Calculated properties

Within r2SCAN+rVV10, a surface Ge atom (bonded to 3 Ge, and to O of the adsorbate; 1.6 Å below the adsorbate-free surface's top heavy atom) beside reacted hexafluoroacetylacetone (enol) (turned into C5H3F6O3 (with OH from the slab, on Ge)) on Ge(100)-(2×1), with one OH and one H on each dimer, and every OH on the same side of the row (coverage 0.78 per nm²) (remark: other products may be lower) is found to have a shortest Ge–Ge bond length of 2.45 Å, a length of the longest germanium–germanium bond of 2.51 Å and a Ge–O bond length to the adsorbate of 1.84 Å.